Simulation summary

the aqueous reaction H2O2 + Zn(OH)(OIn(OH)2(H2O))(H2O)2 → Zn(OH)(OOH)(H2O)2 + In(OH)3(H2O) (undissociated molecules at 1 mol/L in pure water, no explicit solvent) was studied in DLPNO-CCSD(T)/CBS//B3LYP-D4 plus ωB97M-V/SMD solvation (remark: checked against only a few measurements), where its free energy of reaction ΔGr (T = 25 °C) equals 59.7 kJ/mol.
Within transition-state theory on rev-vdW-DF2//r2SCAN+rVV10, the reaction [C4H9S]* + HfI4 → I* + [C4H9S]HfI3 at a full inhibitor layer of butanethiol (bound by BuSH + OH* → C4H9S* + H2O; 3.3 per nm²) on a-HfO₂ with an OH site density of 6.7 sites/nm² (A = 1.19 nm², P = 10 Pa) (remark: not checked against measurements; from a constrained structure, not a true saddle; in the adsorbed product the ligand only bridges to the surface; one patch of a glass that a learned potential made; with estimated vibrations) is found to have a log10 of the site-normalized net reaction rate in s⁻¹ at 150 °C, with competing channels neglected of 2.2, a log10 of the site-normalized net reaction rate in s⁻¹ at 250 °C, with competing channels neglected of 1.4 and a log10 of the site-normalized net reaction rate in s⁻¹ at 350 °C, with competing channels neglected of 0.8.
the second transition state in the aqueous cleavage of the Si-Si bond of SiF3-SiH3 (a cluster model of silicon) by HF (3 further explicit waters, etchant at 1 mol/L, associative path; at this point: Si-O forms, Si-Si breaks and H transfer) was studied in ωB97M-V/SMD//B3LYP-D4, where its Wiberg bond order (WBO) of the silicon–silicon bond to the leaving group equals 0.17, its net atomic charge of the silicon centre from intrinsic atomic orbitals equals 2.13 e and its intrinsic atomic orbital (IAO) charge of the departing silicon equals -0.20 e.
Within ωB97X-D3(BJ), the transition state of the gas-phase protolysis ZrCl4 + HI → ZrCl3I + HCl (singlet path) is found to have a r_H–Cl (forming bond) of 1.59 Å and a MBO of the forming H–Cl bond of 0.40.
oxygen vacancy (V_O) close to the interface between amorphous Al₂O₃ and amorphous InGa₃Zn₂O₈ (1.9 Å into the amorphous Al2O3 from interface 2, total charge 0, reaction: the O vacancy + H2 → 2 H on its cations) was studied in r2SCAN+rVV10 (remark: one path at one site in one model; not checked against measurements), where its EFS relative to neutral site + H₂(g) equals -0.27 eV.
Within transition-state theory with Eckart tunneling on ωB97M-V//ωB97X-D3(BJ), the gas-phase oxygen transfer Ir(acac)(CO) + N2O → IrO(acac)(CO) + N2 (acac: acetylacetonate) (remark: this method missed its lab check on rates; needs a change of spin, so may be far slower; strong spin-orbit coupling is left out) is found to have a log10 of the fraction of collisions leading to reaction at 100 °C (singlet path, high-pressure limit) of -6.9, a log10 of the fraction of collisions leading to reaction at 200 °C (singlet path, high-pressure limit) of -6.4, a log10 of the fraction of collisions leading to reaction at 300 °C (singlet path, high-pressure limit) of -6.1 and a log10 of the fraction of collisions leading to reaction at 400 °C (singlet path, high-pressure limit) of -5.9.
Within r2SCAN on r2SCAN+rVV10 geometries, Se-site-doped 2H-MoSe₂ (P63/mmc) with an atomic ratio Cl/(Se + Cl) of 2.08% (6.7×10²⁰ cm⁻³) (layered bulk, neutral dopants in a periodic supercell, undoped r2SCAN+rVV10 lattice parameters, without SOC) (remark: not checked against measurements) is found to have a doping-induced shift of the lowest level of the split conduction band edge of -0.102 eV, an unfolded spectral weight of the lowest component of the split conduction band minimum of 46 %, an E(2nd-lowest split CBM level, doped) − E_CBM(undoped) of 0.002 eV and a spectral weight of the second-lowest level of the split conduction band edge of 51 %.
Within HSE06 hybrid DFT, interstitial Mg in GaAs (remark: a lower state may be missing; this method missed its lab check) is found to have a max. stable charge state q of 2 e and a minimum stable charge q_min of 0.00 e.
Within PBE0-D3(BJ)//ωB97X-D3(BJ), gaseous InMe3(OMe2) (name: (dimethyl ether)trimethylindium) (remark: not checked against measurements; the ion is at best metastable; a dipole-bound anion wouldn't show in this basis) is found to have an adiabatic electron affinity EA_ad (anion fragments into a weakly bound complex) of -0.04 eV.
Si2Cl6 adsorbed on dried amorphous SiO2, with strained, exposed Si and 1.4 free OH per nm² (coverage 0.69 per nm², reacted: split into Si2Cl5 (on O) and Cl (on Si), 1 Si-Cl bond opened) was studied in ωB97M-V//r2SCAN+rVV10 (remark: the same calculation in r2SCAN+rVV10 missed its lab check; one small patch, and a learned potential made the glass; the surface is metastable, as it has a lower form; other products may be lower), where its energy of reactive adsorption from the gas phase, negative for exothermic adsorption equals -3.28 eV.
Within ωB97X-D3(BJ), gaseous SeS⁺ (doublet, cation of: selenium monosulfide) is found to have a Se-S internuclear distance of 1.936 Å.
the reaction CHNH2* → CHNH* + H* on Si-terminated tetragonal MoSi2(112) was studied in harmonic transition-state theory on r2SCAN+rVV10//rev-vdW-DF2 (remark: the same calculation in rev-vdW-DF2 missed its lab check on barriers), where its log10(k_rev/s⁻¹) at 300 °C, per site at unit coverages equals 1.5.